Computed values

- scandium trialuminide (Al3Sc) [No. 221], one Ar atom captured by the Al monovacancy, Ar adjacent to 4 Sc and 8 Al: r²SCAN+rVV10 on rescaled r²SCAN geometries (remark: not checked against measurements; the small cell strains the interstitial, raising its energy) binding energy Eb between the vacancy and the Ar interstitial (zero-point vibrations omitted, positive if binding is favourable) 3.80 eV, Eb(Ar–vacancy) for interstitial Ar (positive = bound, incl. r²SCAN ZPE) 3.80 eV
- a 4-atom Co cluster on Cu(111), lowest form found, unreacted with the surface: RPBE (remark: the same calculation in r2SCAN+rVV10 missed its lab check) −E_form per atom of the adsorbed cluster, relative to isolated adatoms (positive = stable) 0.65 eV, reaction energy for cluster(N) → cluster(N−1) + isolated adatom, all adsorbed 1.05 eV, energy per atom above the bulk-metal reference 1.30 eV, binding energy per atom relative to free atoms (positive = bound) 3.05 eV, energy to split into supported clusters of 2 and 2 atoms 1.46 eV
- InGaZnO4 (R3m) with Si on 11.1% of the Ga sites (1.4×10²¹ cm⁻³), crystal with Ga and Zn in separate layers, periodic array of neutral dopants, at the undoped r2SCAN lattice: DFT-r2SCAN (remark: not checked against measurements) mean normal strain (εxx + εyy + εzz)/3 on freeing the cell -0.072 %, lattice strain Δc/c₀ at zero stress -0.227 %, strain normal to the c axis if the cell were allowed to relax 0.005 %, doping-induced linear strain coefficient β (ε = βN) -0.53 Å³, calculated bandgap variation arising from impurity-induced lattice strain alone 0.012 eV
- wurtzite AlN with Zr on 6.25% of the cation sites and compensating vacancies on 2.08% of the cation sites, (0001) film at +3% biaxial strain, one quasi-random Al44Zr3N48 cell: DFT-r2SCAN (remark: the same calculation in r2SCAN+rVV10 missed its lab check) basal-plane high-frequency permittivity ε∞,11, 3 ∥ c 4.51, optical dielectric constant along the c-axis 4.70
- gaseous MgH(NMe2), name: (dimethylamido)hydridomagnesium: ωB97X-D3(BJ) zero-point vibrational energy 2.354 eV
- (010) 180° DW in polar Pca21-phase Zr0.750Ti0.250O2, Pbca-type wall with reversal of the tetragonal pattern, polar layer facing polar layer, one random supercell of 168 sites: LDA on r²SCAN+rVV10 geometries (remark: not checked against measurements) DW energy -4 mJ/m², mean barrier for the wall to move one step, held flat (with oxygen crossing the cation plane) 180 mJ/m²
- isolated K⁰–Ga⁰ atom pair, lowest state found, head-on (180° c.m. scattering), c.m. energies: scalar-relativistic ωB97M-V (remark: not checked against measurements) r_min at 1 eV 2.262 Å, r_min at 3 eV 1.976 Å, r_min at 10 eV 1.613 Å, r_min at 30 eV 1.302 Å, r_min at 100 eV 0.991 Å, r_min at 300 eV 0.731 Å
- post-reaction complex of the ligand exchange ZnCl2 + AlH3 → ZnHCl + AlH2Cl in the gas phase, singlet state: ωB97X-D3(BJ) d(Zn–Cl) for the bond broken by the reaction 3.96 Å, Zn–Cl Mayer BO (bond cleaved in the reaction) 0.00, d(Al–H) for the bond broken by the reaction 4.27 Å, Al–H Mayer BO (bond cleaved in the reaction) 0.02, Zn-H bond distance (bond that forms during the reaction) 1.53 Å, zinc-hydrogen bond order from Mayer analysis for the bond that the reaction forms 0.97
- (101) surface of α-cristobalite SiO2 with 4.9 Q³ silanols/nm², band of the O-H stretch of OH bonded to Hf (the 3rd highest in wavenumber of 3 such; one mode per cell) at the reacting site before the step Hf-O-H* + HfCl4 → Hf-O-HfCl3* + HCl (earlier: HfCl4 binds at O-H and loses Cl as HCl, then H2O replaces the grafted group's Cl with OH, releasing HCl (three times)), cell area 1.6 nm²: rev-vdW-DF2 (remark: not checked against measurements) out-of-plane IR intensity per cell 18 km/mol
- Mo(110) (clean surface), bis(tert-butylimido)bis(dimethylamido)molybdenum adsorbed on a full inhibitor layer of bis(dimethylamino)dimethylsilane (bound by SiMe2(NMe2)2 → SiC6H17N2* + ½ H2; 2.0 per nm²), less one molecule per cell,, 1.54 nm² supercell: transition-state theory on rev-vdW-DF2//r²SCAN+rVV10 (remark: not checked against measurements; the inhibitors move aside, over an unknown barrier; with estimated vibrations) Arrhenius activation energy of molecular desorption at 250 °C 1.19 eV, log10 of the molecular desorption rate constant in s⁻¹ at 150 °C 9.1, log10 of the molecular desorption rate constant in s⁻¹ at 250 °C 11.8
- isolated Ru⁰–Bi⁰ atom pair, lowest state found, head-on (180° c.m. scattering), c.m. energies: scalar-relativistic Hartree-Fock (remark: not checked against measurements; lacks spin-orbit coupling, which matters here) r_min at 1 eV 2.330 Å, r_min at 3 eV 2.132 Å, r_min at 10 eV 1.863 Å, r_min at 30 eV 1.592 Å, r_min at 100 eV 1.284 Å
- aqueous-phase deprotonation [RuO2(H2O)4]²⁺ → [RuO2(OH)(H2O)2]⁺ + H⁺ + H2O: LC-ωPBE-D3(BJ)/SMD//B3LYP-D4 with no outer waters and a literature proton hydration energy (remark: the same calculation in ωB97M-V/SMD missed its lab check; the method's mean absolute error on like measurements is 4.1 log units; a closed shell was kept, though an open one is lower) −log Ka at 25 °C -9.1
- anatase TiO2 with 2 Al for Ti and 2 Ta for Ti in 8 formula units, lowest arrangement found, stress-free, space group C222, the ideal anatase cell's axes a ≤ b: DFT (LDA) (remark: the same calculation in PBEsol on the r2SCAN+rVV10 structure missed its lab check) electronic contribution to the permittivity along a 5.49, ion-clamped dielectric constant along b 5.49, c-axis electronic dielectric constant 5.19
- NH adsorbed on Al/Rh-terminated RhAl(110): rev-vdW-DF2 nearest surface Al distance from adsorbate N 1.89 Å, nearest surface Rh distance from adsorbate N 2.34 Å, internal N-H bond length of the adsorbate 1.03 Å
- LiC6 [No. 191], geometry optimized at the r²SCAN level: DFT-r2SCAN ρ₀λ product along a (constant mean free path approximation) 9.39 ×10⁻¹⁶ Ω m², ρλ along the c axis at constant λ 40.5 ×10⁻¹⁶ Ω m², product of bulk resistivity and electron mean free path ρ0λ (constant λ, conductivity averaged over directions) 12.6 ×10⁻¹⁶ Ω m²
- cyclo[CH(SiH2)CHCHCHCH]* → cyclo[CH(SiH)CHCHCHCH]* + H* on Ni/Si-terminated NiSi(111): r²SCAN+rVV10//rev-vdW-DF2 (remark: not checked against measurements) surface reaction energy ΔE, each adsorbate in its own cell -0.40 eV